First-principles data

Task: estimate the rev-vdW-DF2 result for RuCl₂(CO) adsorbed on Ru(0001) with an O precoverage of 9.8 nm⁻² (simulation cell of 1.02 nm² in the surface plane) (remark: this method missed its lab check on clean surfaces; the layer rearranges into a higher form than its reference, and a lower one may exist).
Answer: formation energy (reference states: Ru(s), CH₄(g), H₂O(g), HCl(g), H₂(g)) 1.07 eV

Task: estimate the HSE06 (relaxed in HSE06) result for F_O in a-InGaZnO₄ (cooling rate 3 K/ps) (E_F = E_C, μ = ½E(F₂) and ½E(O₂), site with original d(O–Ga) = 1.82 Å, d(O–Zn) = 1.91 Å, d(O–In) = 2.07 Å) (remark: a learned potential made the glass; not checked against measurements; one site in one model; the ion has left its site, so it's more like an interstitial near a neutral vacancy; includes a lasting rearrangement of the glass).
Answer: defect formation energy, q = -1 0.73 eV